Calculated properties

Formula  System  Functional  Remark  Electron affinity [eV]
tungsten sulfide selenide  2D form, +2.25% uniaxial strain along the shortest lattice vector  HSE06@PBE  doubtful  3.4
boron nitride  2D form  HSE06 hybrid DFT  -  1.0